DFT results

| Compound | Symmetry | System | Functional | Remark | Result |
|---|---|---|---|---|---|
| ScInN2 | P3m1 | 3 + 3 superlattice | revPBE | - | mh* (harmonic average over directions) 0.588 mₑ |
| LiBiTe₂ | I4₁/amd, #141 | - | r2SCAN+rVV10 | doubtful | mh* (harmonic average over directions) 0.473 mₑ |
| Sn2Ge2SSe3 | Pm | 4 + 4 superlattice | rev-vdW-DF2 | - | mh* (harmonic average over directions) 0.551 mₑ |
| ordered AlP₀.₅As₀.₅ | R3m, #160 | - | DFT-r2SCAN | - | mh* (harmonic average over directions) 0.308 mₑ |
| ordered NaMgSb₀.₅As₀.₅ | Pmma, #51 | superlattice with a 1 + 1 repeat | DFT-PBEsol | doubtful | mh* (harmonic average over directions) 0.250 mₑ |
| ordered SnS₀.₂₅Se₀.₂₅Te₀.₅ | Pm, #6 | - | rev-vdW-DF2 | - | mh* (harmonic average over directions) 0.181 mₑ |
| Sc₂In₂AlGaN₆ | Pmm2, #25 | superlattice with a 1 + 1 repeat | DFT-PBE | - | mh* (harmonic average over directions) 0.542 mₑ |
| CsSnClBr₂ | Pmmm, #47 | - | DFT-PBEsol | - | mh* (harmonic average over directions) 0.352 mₑ; max. Γ phonon freq. (computed cell) 131.3 1/cm |
| ordered BaTe₀.₅Se₀.₅ | P4/mmm, #123 | superlattice with a 1 + 1 repeat | DFT-PBE | - | mh* (harmonic average over directions) 0.409 mₑ |
| chalcopyrite silver gallium selenide | - | - | DFT-PBEsol | doubtful: the gap is so narrow that the bands may be inverted | mh* (harmonic average over directions) 0.083 mₑ |
| ordered MoS₁.₅Se₀.₅ | P3m1, #156 | - | GLLB-SC | - | mh* (harmonic average over directions) 0.793 mₑ |
| Mg₂TlInH₆ | P4/mmm, #123 | superlattice with a 2 + 2 repeat | DFT-PBE | doubtful: the gap is so narrow that the bands may be inverted | mh* (harmonic average over directions) 0.363 mₑ |
| ordered Mg₀.₂₅Cd₀.₂₅Zn₀.₅O | Pm, #6 | superlattice with a 2 + 2 repeat | DFT-PBEsol | - | mh* (harmonic average over directions) 0.567 mₑ |
| ordered Sn₀.₂₅Ge₀.₂₅Si₀.₅O₂ | Pm, #6 | superlattice with a 1 + 1 repeat | DFT-PBEsol | - | mh* (harmonic average over directions) 1.401 mₑ |
| ordered ZnAl₀.₅In₀.₅PS | R3m, #160 | superlattice with a 1 + 1 repeat | BLYP | - | mh* (harmonic average over directions) 0.273 mₑ |
| Cs₂AgAuO₂ | C2/m, #12 | superlattice with a 1 + 1 repeat | DFT-r2SCAN | doubtful | mh* (harmonic average over directions) 0.633 mₑ |
| LaTeCl | Pnma | - | DFT-PBEsol | - | mh* (harmonic average over directions) 0.620 mₑ |
| ordered FeTe₀.₅Se₀.₅S | Pm, #6 | superlattice with a 1 + 1 repeat | mBJ | - | mh* (harmonic average over directions) 0.642 mₑ |
| GaBiSb2Se6 | P1 | 2 + 2 superlattice | RPBE | - | mh* (harmonic average over directions) 0.650 mₑ |
| KLiTaNbO6 | R3 | 1 + 1 superlattice | r2SCAN+D3(BJ)-ATM | doubtful | mh* (harmonic average over directions) 2.652 mₑ |
| Cs2SnBr3Cl3 | R3m | 1 + 1 superlattice | DFT-r2SCAN | doubtful | mh* (harmonic average over directions) 1.255 mₑ |
| LaScTaNbO8 | Cm | 1 + 1 superlattice | DFT-PBEsol | doubtful | mh* (harmonic average over directions) 5.166 mₑ |
| Al3PSbAs | Pmm2 | 1 + 1 superlattice | DFT-PBEsol | - | mh* (harmonic average over directions) 0.313 mₑ; Hill shear modulus 37.08 GPa; E_Hill 94.33 GPa; polycrystalline Poisson's ratio ν (Hill average) 0.272; empirically predicted hardness HV 5.599 GPa; polycrystalline P-wave velocity 5.757 km/s |
| ordered Ba₀.₅Sr₀.₅F₂ | P4/nmm, #129 | superlattice with a 2 + 2 repeat | DFT-PBE | doubtful | mh* (harmonic average over directions) 3.987 mₑ |